Computed values

When Fe3NiSi (space group P213) is calculated with DFT-r2SCAN, the bulk modulus is 186 GPa. We ran r2SCAN+U on BaCoV2O8 (space group P-3) and found that its valence band edge splitting ΔE_v between spin channels is 0.11 eV and its CBM offset between the two spin channels is 0.34 eV. We ran DFT-r2SCAN on ScHf2Fe3 (space group P4/mmm) and found that its C11 is 336 GPa, its C12 is 82.6 GPa, its C13 is 76.8 GPa, its C33 is 322 GPa, its C44 is 74.1 GPa and its C66 is 77.0 GPa. When C6H6CdCl2N4 (space group P21/c) is calculated with r2SCAN+rVV10, the H 1s electron count per atom (filled states) is 0.6, the centre of gravity of the occupied H 1s states with respect to the top of the valence band is -7.40 eV, the Cl 3p electron count per atom (filled states) is 5.7 and the centre of gravity of the occupied Cl 3p states with respect to the top of the valence band is -2.01 eV. When ordered LiMgRhIn0.5Ga0.5 (space group P-4m2) is calculated with DFT-r2SCAN, the average Bader volume of Li is 3.4 Å³, the average Bader volume of Mg is 6.3 Å³, the average Bader volume of Rh is 29.5 Å³, the average Bader volume of In is 24.8 Å³ and the average Bader volume of Ga is 19.9 Å³. We ran DFT-r2SCAN on Sc2Mg2Cu2AgZn (space group P-4m2) and found that its (ρλ)_max (worst transport axis) is 12.1 ×10⁻¹⁶ Ω m². We ran DFT-r2SCAN on Péligot's salt (KCrO3Cl) and found that its Cr–O nearest-neighbor distance is 1.60 Å, its Cr–Cl nearest-neighbor distance is 2.17 Å and its K–O nearest-neighbor distance is 2.75 Å. We ran DFT-r2SCAN on CaMg11Zn (space group C2/m) and found that its (ρλ)_max (worst transport axis) is 18.0 ×10⁻¹⁶ Ω m². When Cs4NaU3O12 (space group Im-3m) is calculated with DFT-r2SCAN, the mean atomic volume is 17.7 Å³/atom. We ran DFT-r2SCAN on Ni3Pt4Sn (space group I4/mmm) and found that its ΔE_f is -0.22 eV atom⁻¹. We ran DFT-r2SCAN on CuPdPtS4 (space group Imma) and found that its magnitude of m_s(Pd) with SOC is 0.27 Bohr magnetons. We ran r2SCAN+rVV10 shifted to the HSE06 gap on Cs2PoI6 (space group Fm-3m) and found that its coefficient of direct absorption for 589 nm light is 0.00 per μm and its ideal solar conversion efficiency of a 0.5 micron thick PV cell without phonon-assisted absorption is 11.1 %. When LiNbFeSi (space group F-43m) is calculated with DFT-r2SCAN, the ΔE_f is -0.33 eV atom⁻¹. When Zn2SnO4 (space group Cmmm) is calculated with r2SCAN shifted to the HSE06 gap, the calculated E_onset − E_g is 0.15 eV, the E_onset (direct absorption, α = 10/μm) is 3.91 eV, the coefficient of direct absorption for 589 nm light is 0.00 per μm and the ideal solar conversion efficiency of a 0.5 micron thick PV cell without phonon-assisted absorption is 8.8 %. When Ba5RhAu2 (space group C2/c) is calculated with DFT-r2SCAN, the (ρλ)_max (worst transport axis) is 54.3 ×10⁻¹⁶ Ω m². We ran DFT-r2SCAN on Cr2Pt9In (space group P4/mmm) and found that its average Bader volume of Cr is 9.5 Å³, its average Bader volume of Pt is 16.9 Å³ and its average Bader volume of In is 12.7 Å³.